{"formula": "gas-phase protolysis Cu(hfac)(cod) + CH3OH → Cu(CH3O)(cod) + Hhfac", "case": "Hhfac: hexafluoroacetylacetone (enol), cod: 1,5-cyclooctadiene, hfac: hexafluoroacetylacetonate", "xc": "collision-limit rate theory on ωB97M-V//ωB97X-D3(BJ)", "remark": "this method missed its lab check on rates; no saddle was found, and the real rate may be far lower", "log10 of an upper bound on the reaction probability per collision (100 °C, high-pressure limit)": -19.6, "log10 of an upper bound on the reaction probability per collision (200 °C, high-pressure limit)": -15.1, "log10 of an upper bound on the reaction probability per collision (300 °C, high-pressure limit)": -12.2, "log10 of an upper bound on the reaction probability per collision (400 °C, high-pressure limit)": -10.2}